Calculated properties

formula, space group, case, method, remark, result
Al₆GaAs₇, I4̄m2, -, HSE06, -, calculated lowest direct band-gap energy E_dir 2.122 eV
AlB₅P₅As, Pm, "+2% uniaxial strain along [010], other dimensions held", HISS, -, calculated band gap 1.1 eV
Hf₄N₄At₃Br, Fmm2, -, DD-PBE0, -, calculated band gap 2.2 eV
TaCaNO₂, P4mm, -, SevenNet-0+D3(BJ) (machine-learned potential), doubtful: it relaxed to a cell whose proportions differ from the given one's by over 8%, arithmetic mean of the Voigt and Reuss shear moduli 58.06 GPa; polycrystalline Young's modulus (Hill) 154.3 GPa; stiffness matrix element C11 324.9 GPa; stiffness matrix element C12 74.34 GPa; stiffness matrix element C13 112.4 GPa; stiffness matrix element C33 162.5 GPa
HgPb3S2Se2, Pmm2, -, vdW-DF2, -, V/N 30 Å^3/atom
In₂CuCa, Cmcm, at 2 GPa, r2SCAN, -, DOS within ~0.2 eV of EF 0.274 states/eV per atom
AlInSbBi, Pmm2, -1.6% biaxial strain in the (010) plane, vdW-DF2, -, lowest q = 0 optical phonon frequency ν_opt (minus sign if imaginary) 34.64 1/cm
chalcopyrite GaAgS₂, I4̄2d, -1.5% biaxial strain in the (001) plane, MS0, -, strain energy per atom 2.091 meV per atom; direction-averaged in-plane stress σip (positive for tension) -0.916 GPa
BaKP, F4̄3m, -, PBEsol+D3(BJ), -, Poisson's ratio νH in the Hill approximation 0.312; isotropic aggregate VP 3.686 km/s; transverse sound velocity vt of the polycrystalline aggregate 1.927 km/s; θD^el 197.8 K
AgTlS2, P-4m2, -, MACE-MPA-0+D3(BJ) (machine-learned potential), -, V/N 25 Å^3/atom
AlMgBF₈, Cm, -, r2SCAN+D3(BJ), -, maximum zone-centre vibrational frequency of the computational cell 1167 1/cm
SrRbSb, P4/nmm, -, PET-OMat-S (machine-learned potential), -, arithmetic mean of the Voigt and Reuss shear moduli 6.92 GPa; polycrystalline Young's modulus (Hill) 18.05 GPa; stiffness matrix element C11 28.86 GPa; stiffness matrix element C12 4.02 GPa; stiffness matrix element C13 11.41 GPa; stiffness matrix element C33 26.92 GPa
RuNbAs, F4̄3m, -, PBEsol, -, Poisson's ratio νH in the Hill approximation 0.342; isotropic aggregate VP 5.842 km/s; transverse sound velocity vt of the polycrystalline aggregate 2.866 km/s; θD^el 371.8 K
Mg₄Na₂Cs₂As₃P, I4mm, -, HSE06, -, calculated band gap 1.5 eV
Ga₄InPAs₄, R3m, +0.75% biaxial strain in the (0001) plane, PET-OMAD-S+D3(BJ) (machine-learned potential), without LO-TO splitting, highest-frequency Γ mode without LO–TO splitting 358 1/cm
YPt2Cu3, Imm2, -, r2SCAN, -, theoretical density 11.73 g/cm³; mean nearest-neighbor separation 2.581 Å; a-axis length 4.814 Å; lattice parameter b 5.459 Å; c-axis length 7.216 Å; mean first-shell distance ⟨R⟩ for the Cu site 2.819 Å